First-principles data

- La<sub>8</sub>FeSn<sub>2</sub> (space group #12): DFT (r2SCAN) 5d orbital population per La atom (occupied states) 2.3, lanthanum 5d band centre (filled states only, Fermi level at zero) -1.40 eV, 4f orbital population per La atom (occupied states) 0.2, lanthanum 4f band centre (filled states only, Fermi level at zero) -1.04 eV, 3d orbital population per Fe atom (occupied states) 6.8, iron 3d band centre (filled states only, Fermi level at zero) -1.75 eV
- Ag<sub>2</sub>Au<sub>2</sub>Al (space group #36): DFT (r2SCAN) ρ × λ (worst axis) 15.2 ×10⁻¹⁶ Ω m²
- Mg<sub>3</sub>Au<sub>2</sub>Ge (space group #123): DFT (r2SCAN) reflectance (λ = 450 nm) 82 %, reflectance (λ = 550 nm) 90 %, reflectance (λ = 633 nm) 90 %, reflectance (λ = 650 nm) 90 %
- GdICl<sub>2</sub> (space group #12): r2SCAN+rVV10 shifted to the HSE06 gap direct optical absorption onset E<sub>onset</sub> at 1 μm⁻¹ 4.62 eV, calculated optical absorption onset relative to E<sub>g</sub> 0.27 eV, direct optical absorption onset E<sub>onset</sub> at 10 μm⁻¹ 5.49 eV, direct optical absorption coefficient α at λ = 589 nm 0.00 per μm, ideal solar cell efficiency η (thickness L = 0.5 μm, direct absorption) 0.0 %
- Sc<sub>2</sub>NiCu (space group #225): DFT (r2SCAN) PDOS(E<sub>F</sub>) of scandium 3d orbitals per eV per atom of Sc 0.68, PDOS(E<sub>F</sub>) of nickel 3d orbitals per eV per atom of Ni 0.45, PDOS(E<sub>F</sub>) of copper 3d orbitals per eV per atom of Cu 0.12
- C<sub>14</sub>H<sub>10</sub>Br<sub>2</sub>Cu<sub>2</sub>N<sub>4</sub> (space group #14): hybrid DFT (HSE06) calculated energy gap 1.72 eV
- Ag<sub>2</sub>ZnZr<sub>2</sub>F<sub>14</sub> (space group #12): DFT (r2SCAN) formation enthalpy -2.95 eV/atom
- Fe<sub>3</sub>S<sub>8</sub> (space group #148): DFT (r2SCAN) elastic modulus c<sub>15</sub> -2.6 GPa
- YInGa<sub>2</sub>Cl<sub>6</sub> (space group #146): r2SCAN+rVV10 formation enthalpy -1.55 eV/atom
- Hf<sub>3</sub>Fe<sub>4</sub>Ge<sub>2</sub>Si<sub>2</sub> (space group #71): DFT (r2SCAN) Fe-projected spin moment magnitude from a calculation with spin-orbit coupling 2.17 μ_B
- C<sub>14</sub>H<sub>9</sub>ClN<sub>2</sub>O<sub>2</sub> (space group #4): r2SCAN+rVV10 distance between the nearest hydrogen and oxygen atoms 0.99 Å, distance between the nearest carbon and hydrogen atoms 1.08 Å, distance between the nearest carbon and nitrogen atoms 1.31 Å, distance between the nearest carbon and oxygen atoms 1.34 Å, distance between nearest carbon atoms 1.38 Å, distance between the nearest carbon and chlorine atoms 1.73 Å
- NiCo2S4 (space group Fd-3m): DFT (r2SCAN) average Bader charge of Ni 0.55 e, average Bader charge of Co 0.76 e, average Bader charge of S -0.52 e
- Ca2PdSi3 (space group Fmmm): DFT (r2SCAN) absorptive part of the interband relative permittivity at 0.5 eV 47, absorptive part of the interband relative permittivity at 0.75 eV 23, absorptive part of the interband relative permittivity at 1 eV 11, absorptive part of the interband relative permittivity at 1.25 eV 8.8, absorptive part of the interband relative permittivity at 1.5 eV 9.1, absorptive part of the interband relative permittivity at 2 eV 13
- BaAl<sub>2</sub>Sb<sub>2</sub>O<sub>7</sub> (space group #155): DFT (r2SCAN) 5p orbital population per Ba atom (occupied states) 5.9, DOS-weighted average of E − E<sub>VBM</sub> over occupied Ba 5p states -10.74 eV, 3p orbital population per Al atom (occupied states) 0.7, DOS-weighted average of E − E<sub>VBM</sub> over occupied Al 3p states -3.40 eV, 5s orbital population per Sb atom (occupied states) 1.4, DOS-weighted average of E − E<sub>VBM</sub> over occupied Sb 5s states -5.69 eV
- La<sub>2</sub>ScAu<sub>2</sub> (space group #127): DFT (r2SCAN) plasma frequency ω<sub>p</sub> 2.75 eV, RMS Fermi velocity 2.58 ×10⁵ m/s, resistivity–mean free path product (ρλ) 18.3 ×10⁻¹⁶ Ω m², ω<sub>p</sub>,min 2.65 eV, largest intraband plasma frequency 2.93 eV, ρ × λ (best axis) 15.2 ×10⁻¹⁶ Ω m²
- SrCa7Mn6Ti2O20 (space group P1): r2SCAN+U mean atomic volume 13.0 Å³/atom
- YCoSn (space group #189): DFT (r2SCAN) ρ × λ (worst axis) 48.8 ×10⁻¹⁶ Ω m²
- NbTcSi (space group #189): DFT (r2SCAN) average interband ε₂ between 800 and 2500 nm 30
- NaGaSiF<sub>6</sub> (space group #149): r2SCAN + SOC spin splitting of the valence band 3 meV, spin-orbit-induced spin splitting in the conduction band 0.00 meV
- ZnMnInS4 (space group Imma): DFT (r2SCAN) distance between the nearest zinc and sulfur atoms 2.36 Å, distance between the nearest manganese and sulfur atoms 2.41 Å, distance between the nearest indium and sulfur atoms 2.59 Å
- CeBrCl<sub>2</sub> (space group #11): r2SCAN+U main component V<sub>zz</sub> of the EFG tensor at Br -8.22 ×10²¹ V/m², electric field gradient asymmetry η at the bromine nucleus 0.61, modulus of the bromine nuclear quadrupole coupling e²Qq/h 61.4 MHz, max. NQR freq. (Br) 32.5 MHz
- Rb<sub>2</sub>NaZnCl<sub>5</sub> (space group #36): r2SCAN+rVV10 shifted to the HSE06 gap refractive index for 589 nm light polarised parallel to the a-axis 1.65, refractive index for 589 nm light polarised parallel to the b-axis 1.64, real part of the refractive index for E ∥ c at 589 nm 1.65
- Zn2FeV3O11 (space group P-1): r2SCAN+U energy above the hull (EAH) 4 meV atom⁻¹, density ρ 4.14 g/cm3
- Ti<sub>2</sub>NbN<sub>3</sub> (space group #71): DFT (r2SCAN) PDOS(E<sub>F</sub>) of titanium 3d orbitals per eV per atom of Ti 0.73, PDOS(E<sub>F</sub>) of niobium 4d orbitals per eV per atom of Nb 0.62, PDOS(E<sub>F</sub>) of nitrogen 2p orbitals per eV per atom of N 0.12